{"compound": "CNa", "space_group": "#142", "system": "(110) facet, 9.6 Å thick film", "method": "PBE+D4", "EA [eV]": 1.51}
{"compound": "hexagonal GaTe", "space_group": "#194", "system": "2D slab, 3-layer slab", "method": "r²SCAN+D3(BJ)", "EA [eV]": 4.00}
{"compound": "rock-salt CaS", "system": "(001) facet, 8.5 Å thick film", "method": "PBE", "EA [eV]": 2.10}
{"compound": "CdMgTe2", "space_group": "#160", "system": "(11-20) facet, 6.9 Å thick film", "method": "HSE06", "EA [eV]": 3.31}
{"compound": "Si3Ge2Sn", "space_group": "P3m1", "system": "(11-20) surface, 6.0 Å film, hydrogen-capped", "method": "LDA", "EA [eV]": 3.40}
{"compound": "HgSSeZn", "space_group": "#160", "system": "(11-20) facet, 16.3 Å thick film", "method": "r²SCAN", "EA [eV]": 4.70}
{"compound": "zinc-blende GaP", "space_group": "#216", "system": "(110) facet, 5.8 Å thick film", "method": "HSE06@PBE", "EA [eV]": 4.81, "expt.": "electron affinity = 3.45 eV (single crystal, (110) face, cleaved surface, approximate preliminary value, photoemission)"}
{"compound": "S2Te3Zn5", "space_group": "#160", "system": "(11-20) facet, 4.1 Å thick film", "method": "r²SCAN", "EA [eV]": 2.81}